At the MACE-MPA-0 (machine-learned potential) level, a palladium-for-platinum substitution (8-fold site) in LaPt4Ga6 (P-6m2) (1-in-12 replacement) shows a substitution energy of 0.34 eV.